compound & symmetry & case & method & remark & result \\
\hline
Ti$_{2}$PBi & P6$_{3}$/mmc, hexagonal & C replacing P, 1 out of 8 & rev-vdW-DF2 & - & density of states within about 0.4 eV of the Fermi energy 0.616 states/eV per atom \\
Sr$_{3}$CaFe$_{4}$O$_{12}$ & Amm2, orthorhombic & K replacing Sr (site 3 of 3), 1 out of 6 & HSE12 & - & density of states within about 0.4 eV of the Fermi energy 0.064 states/eV per atom; spin polarisation of the electronic states near the Fermi level 98.73 %; largest local spin magnetic moment μ$_{spin}$ 3.657 μB \\
CaPt7Sb2P2 & I4/mmm & neutral Sb-on-Pt antisite (6-fold site), 24-atom cell & r²SCAN+SOC & doubtful: the average over energy may be far from the value at the Fermi level itself, and can even change the other way & density of states within about 0.4 eV of the Fermi energy 0.351 states/eV per atom \\
Heusler LiNi2Ge & Fm-3m & neutral Ni-on-Ge antisite, 32-atom cell & HSE06 & - & density of states within about 0.4 eV of the Fermi energy 0.456 states/eV per atom \\
HfZr3Sb2As2 & P3m1 & - & OFR2 & - & density of states within about 0.4 eV of the Fermi energy 0.335 states/eV per atom \\
Ag$_{3}$Al & C2/c, monoclinic & neutral Ag vacancy (next to 9 Ag and 3 Al), 32-atom simulation cell & r²SCAN & - & density of states within about 0.4 eV of the Fermi energy 0.285 states/eV per atom \\
Ti$_{2}$AlC & R$\bar{3}$m, rhombohedral & neutral Al vacancy, 28-atom simulation cell & r²SCAN & - & density of states within about 0.4 eV of the Fermi energy 0.468 states/eV per atom \\
BaMg$_{2}$AuAg & I4mm, tetragonal & Y replacing Ba, 1 out of 5 & rev-vdW-DF2 & - & density of states within about 0.4 eV of the Fermi energy 0.517 states/eV per atom \\
Hf$_{4}$AlC$_{2}$Se & P$\bar{6}$m2, hexagonal & - & AM05 & - & density of states within about 0.4 eV of the Fermi energy 0.249 states/eV per atom \\
PtSTe & C2/m, monoclinic & neutral Pt-on-Te antisite defect, 36-atom simulation cell & r²SCAN+rVV10 & - & density of states within about 0.4 eV of the Fermi energy 0.238 states/eV per atom \\
Ta$_{2}$MoGa$_{2}$ & P4/mbm, tetragonal & - & r²SCAN & - & density of states within about 0.4 eV of the Fermi energy 0.340 states/eV per atom \\
rock-salt HfC & Fm-3m & - & PBEsol & - & density of states within about 0.4 eV of the Fermi energy 0.147 states/eV per atom \\